DFT results

gas-phase reaction SiH2Cl2 → SiHCl + HCl | transition-state theory on PBE0-D3(BJ) (remark: not checked against measurements; the saddle lies below the separated products) | log10[k∞(200 °C)/s⁻¹]: -16.9 | log10[k∞(300 °C)/s⁻¹]: -11.4 | log10[k∞(400 °C)/s⁻¹]: -7.6
gas-phase reaction GaMe2(OMe) → GaHMe2 + HCHO | transition-state theory on PBE0-D3(BJ) (remark: not checked against measurements; the saddle lies below the separated products) | log10[k∞(200 °C)/s⁻¹]: -3.8 | log10[k∞(300 °C)/s⁻¹]: -0.9 | log10[k∞(400 °C)/s⁻¹]: 1.2
gas-phase reaction InCl2(OMe) → InHCl2 + HCHO | transition-state theory on PBE0-D3(BJ) (remark: not checked against measurements) | log10[k∞(200 °C)/s⁻¹]: -2.5 | log10[k∞(300 °C)/s⁻¹]: 0.2 | log10[k∞(400 °C)/s⁻¹]: 2.1
the gas-phase reaction Hf(NMe2)3(NiPr2) → HfH(NMe2)3 + iPrN=CMe2 | transition-state theory on r²SCAN-D4//PBE0-D3(BJ) (remark: not checked against measurements; the saddle lies below the separated products) | log10[k∞(200 °C)/s⁻¹]: -4.0 | log10[k∞(300 °C)/s⁻¹]: -1.0 | log10[k∞(400 °C)/s⁻¹]: 1.1